First-principles data

At the PBEsol+DMFT level, Zr6OsNi intermetallic [No. 139] shows a largest local d moment surviving at long times in the paramagnet of 0.158 μB, a max. instantaneous d moment of 1.028 μB and a quasiparticle mass enhancement factor m*/m_b of 1.065.
According to PBEsol+DMFT, tin hafnium molybdenum sulfide (SnHfMoS6) [No. 156] has a largest local d moment surviving at long times in the paramagnet of 0.425 μB, a max. instantaneous d moment of 1.910 μB and a quasiparticle mass enhancement factor m*/m_b of 1.390.
At the PBEsol+DMFT level, MnFe2Al3 intermetallic [No. 65] shows a largest local d moment surviving at long times in the paramagnet of 2.447 μB and a max. instantaneous d moment of 2.830 μB.
According to PBEsol+DMFT, hafnium titanium silicide (Hf2Ti2Si3) [No. 12] has a largest local d moment surviving at long times in the paramagnet of 0.169 μB, a max. instantaneous d moment of 1.631 μB and a quasiparticle mass enhancement factor m*/m_b of 1.127.
According to PBEsol+DMFT, Cr2MoAg12 intermetallic [No. 87] has a largest local d moment surviving at long times in the paramagnet of 4.501 μB and a max. instantaneous d moment of 4.560 μB.
At the PBEsol+DMFT level, MnGeF6 [No. 2] shows a largest local d moment surviving at long times in the paramagnet of 4.913 μB and a max. instantaneous d moment of 4.922 μB.
According to PBEsol+DMFT, copper nickel oxide (CuNiO2) [No. 47] has a largest local d moment surviving at long times in the paramagnet of 1.813 μB and a max. instantaneous d moment of 1.867 μB.
At the PBEsol+DMFT level, Ta4TiFe [C2/m] shows a largest local d moment surviving at long times in the paramagnet of 0.269 μB, a max. instantaneous d moment of 1.783 μB and a quasiparticle mass enhancement factor m*/m_b of 1.141.
According to PBEsol+DMFT, NbCu3Al2 intermetallic [No. 194] has a largest local d moment surviving at long times in the paramagnet of 0.187 μB, a max. instantaneous d moment of 1.781 μB and a quasiparticle mass enhancement factor m*/m_b of 1.098.
According to PBEsol+DMFT, Ta3Co3Cu4 intermetallic [No. 156] has a largest local d moment surviving at long times in the paramagnet of 1.304 μB, a max. instantaneous d moment of 1.748 μB and a quasiparticle mass enhancement factor m*/m_b of 2.405.
According to PBEsol+DMFT, Ta4Pd intermetallic [No. 87] (at 2.5 GPa) has a largest local d moment surviving at long times in the paramagnet of 0.029 μB, a max. instantaneous d moment of 0.864 μB and a quasiparticle mass enhancement factor m*/m_b of 1.006.
At the PBEsol+DMFT level, NiSi2P3 [No. 44] (uniaxial strain ∥ [001]: +3%, transverse dimensions constant) shows a largest local d moment surviving at long times in the paramagnet of 0.089 μB, a max. instantaneous d moment of 0.986 μB and a quasiparticle mass enhancement factor m*/m_b of 1.294.
At the PBEsol+DMFT level, MnW3Co8 intermetallic [No. 115] shows a largest local d moment surviving at long times in the paramagnet of 3.321 μB and a max. instantaneous d moment of 3.546 μB.
At the PBEsol+DMFT level, MnFeCo3Ni3 intermetallic [No. 66] shows a largest local d moment surviving at long times in the paramagnet of 3.298 μB and a max. instantaneous d moment of 3.517 μB.
At the PBEsol+DMFT level, IrRu3 intermetallic [No. 12] shows a largest local d moment surviving at long times in the paramagnet of 0.122 μB, a max. instantaneous d moment of 1.589 μB and a quasiparticle mass enhancement factor m*/m_b of 1.172.
At the PBEsol+DMFT level, Ti3AlN [Pm-3m] shows a largest local d moment surviving at long times in the paramagnet of 0.196 μB, a max. instantaneous d moment of 1.607 μB and a quasiparticle mass enhancement factor m*/m_b of 1.256.